Computed values

HSE06 gives chalcopyrite AgGaSe2 (space group I-42d) (at 4 GPa) an a-axis lattice constant of 5.922 Å, a length of lattice vector c of 10.75 Å, a mass per unit volume of 5.914 g cm⁻³, a mean nearest-neighbour distance of 2.438 Å, a shortest Ag–neighbor distance in the first coordination shell of 2.600 Å and a maximum distance from Ag to its first-shell neighbors of 2.600 Å. In experiments on AgGaSe2 (chalcopyrite, I-42d) at ambient pressure, a = 5.985, c = 10.9 Å (298 K) and the density is 5.84 g/cm³ (X-ray).

r²SCAN gives Ti5Mo2 (space group I4/mmm, tetragonal) an a-axis lattice constant of 3.109 Å, a length of lattice vector c of 24.22 Å, a mass per unit volume of 6.120 g cm⁻³ and a mean nearest-neighbour distance of 2.770 Å.

r²SCAN predicts that CuAl2-type AgIn2 (-0.75% strain applied along the [001] axis) (remark: doubtful: the k-mesh, or the interpolation on it, may be too coarse) has an a-axis lattice constant of 6.870 Å, a length of lattice vector c of 5.692 Å and a shortest Ag–neighbor distance in the first coordination shell of 2.846 Å. In experiments on unstrained AgIn2 (γ, CuAl2 type (C16), I4/mcm), a = 6.87, c = 5.6 Å.

PBEsol gives ZrMoWO8 (space group Cm) an a-axis lattice constant of 9.714 Å, a lattice constant b of 6.001 Å, a length of lattice vector c of 6.318 Å, a mass per unit volume of 4.557 g cm⁻³, a mean nearest-neighbour distance of 1.803 Å and a conventional unit-cell parameter β of 99.09 degrees.

r²SCAN gives In3AlP2Sb2 (space group Cmm2) an a-axis lattice constant of 8.608 Å, a lattice constant b of 8.688 Å, a length of lattice vector c of 6.138 Å, a mass per unit volume of 4.897 g cm⁻³ and a mean nearest-neighbour distance of 2.554 Å.

r²SCAN predicts that La5Nb2O12 (space group C2/m) (+1.5% uniaxial strain along [100]) has an a-axis lattice constant of 13.17 Å, a lattice constant b of 6.070 Å, a length of lattice vector c of 7.808 Å, a mass per unit volume of 5.991 g cm⁻³, a mean nearest-neighbour distance of 2.207 Å and a shortest La–neighbor distance in the first coordination shell of 2.421 Å.

r²SCAN gives Co2Ni3Pt3Al4 (space group Pm, monoclinic) (pressure: 10 GPa) an a-axis lattice constant of 5.314 Å, a lattice constant b of 2.748 Å, a length of lattice vector c of 10.33 Å, a mass per unit volume of 11.15 g cm⁻³, a mean nearest-neighbour distance of 2.450 Å and a shortest Pt–neighbor distance in the first coordination shell of 2.502 Å.

PBEsol gives ZrTi2NiSi4 (space group Pm, monoclinic) an a-axis lattice constant of 4.932 Å, a lattice constant b of 3.712 Å, a length of lattice vector c of 6.677 Å, a mass per unit volume of 4.935 g cm⁻³, a mean nearest-neighbour distance of 2.415 Å and a conventional unit-cell parameter β of 99.81 degrees.

r²SCAN predicts that Ta2Nb2CN3 (space group Cm, monoclinic) (-1% strain applied along the [100] axis) has an a-axis lattice constant of 12.10 Å, a lattice constant b of 3.002 Å, a length of lattice vector c of 5.184 Å, a mass per unit volume of 11.68 g cm⁻³, a mean nearest-neighbour distance of 2.190 Å and a shortest Ta–neighbor distance in the first coordination shell of 2.182 Å.

PBEsol gives Tl4MnSnF12 (space group R-3m) (at 2 GPa) an a-axis lattice constant of 5.886 Å, a length of lattice vector c of 28.77 Å, a mass per unit volume of 7.037 g cm⁻³, a mean nearest-neighbour distance of 2.122 Å, a shortest F–neighbor distance in the first coordination shell of 1.819 Å and a maximum distance from F to its first-shell neighbors of 1.977 Å.

HSE06+D3 gives Bi3SbSeTe5 (space group R3m) (at 1 GPa) an a-axis lattice constant of 4.280 Å, a length of lattice vector c of 60.27 Å, a mass per unit volume of 7.637 g cm⁻³, a mean nearest-neighbour distance of 3.010 Å, a shortest Sb–neighbor distance in the first coordination shell of 2.980 Å and a maximum distance from Sb to its first-shell neighbors of 3.123 Å.

r²SCAN gives Y4SeS2 (space group R-3m, rhombohedral) an a-axis lattice constant of 3.907 Å, a length of lattice vector c of 38.46 Å, a mass per unit volume of 4.887 g cm⁻³ and a mean nearest-neighbour distance of 2.755 Å.